RbAgS in P63/mmc by r2SCAN+rVV10 -> ΔE vs. competing phases -8 meV per atom
orthorhombic cobalt arsenic sulfide (CoAsS) in No. 31 by DFT (PBE) -> ΔE vs. competing phases -84 meV per atom, N(E_F) 0.051 per eV per atom
triclinic RbCrI3 in No. 2 by r2SCAN+rVV10 -> ΔE vs. competing phases 29 meV per atom
monoclinic ThTe2Se in No. 11 by HSEsol -> ΔE vs. competing phases 24 meV per atom
monoclinic KSc2InS4 in No. 10 by r2SCAN+rVV10 -> ΔE vs. competing phases 30 meV per atom
triclinic KBS2O8 in No. 1 by DFT (r2SCAN) -> ΔE vs. competing phases 50 meV per atom
monoclinic SiH3F3·H2O in No. 4 by r2SCAN+D4 -> ΔE vs. competing phases 193 meV per atom
tetragonal YCu2Ga2 in No. 139 by DFT (r2SCAN) -> ΔE vs. competing phases 9 meV per atom
beta-Fe2O(PO4) in I41/amd by DFT (r2SCAN) -> ΔE vs. competing phases -34 meV per atom
triclinic NiFe4Ti3O12 in No. 1 by r2SCAN+U -> ΔE vs. competing phases 34 meV per atom
tetragonal RhPd2Be2 in No. 139 by DFT (r2SCAN) -> ΔE vs. competing phases 13 meV per atom, N(E_F) 0.50 per eV per atom
rhombohedral Sr4Ni2Mn2O11 in No. 166 by DFT (r2SCAN) -> ΔE vs. competing phases 77 meV per atom
tetragonal NaTlTc2O8 in No. 82 by DFT (r2SCAN) -> ΔE vs. competing phases 17 meV per atom
triclinic NHS2F6 in No. 1 by rev-vdW-DF2 -> ΔE vs. competing phases 114 meV per atom
tetragonal ZnMn2GeN4 in No. 121 by DFT (r2SCAN) -> ΔE vs. competing phases 173 meV per atom, N(E_F) 0.23 per eV per atom
monoclinic La3C14 in No. 12 by DFT (r2SCAN) -> ΔE vs. competing phases 8 meV per atom